## amorphous SiO2 with a surface F density of 4.1 nm⁻², reaction F* + Hf(MeCp)2Me(OMe) → Me* + Hf(MeCp)2F(OMe) (Hf(MeCp)2Me(OMe) = methoxo(methyl)bis(methylcyclopentadienyl)hafnium), 1.45 nm² cell
ωB97M-V//r²SCAN+rVV10 results
remark: r2SCAN+rVV10 missed its lab check on barriers; a lower path may exist; one patch of a glass that a learned potential made; the adsorbed molecule has a nearly broken bond; the slab has a lower form
activation energy Ea referenced to the adsorbed state: 1.30 eV

## (111) face of TiN with a complete NH adlayer in the bulk-continuation nitrogen sites, reaction N-H* + Ru(dmbd)(CO)3 → N-Ru(CO)3(dmbd·H)* (Ru(dmbd)(CO)3 = tricarbonyl(2,3-dimethylbutadiene)ruthenium), 0.93 nm² cell
RPBE//r²SCAN+rVV10 results
remark: r2SCAN+rVV10 missed its lab check on barriers; a structure isn't fully relaxed; crowded by its periodic images; the path was followed in a higher electronic state
activation energy Ea referenced to the adsorbed state: 2.86 eV
transition-state energy referenced to the reactants at infinite separation: 3.21 eV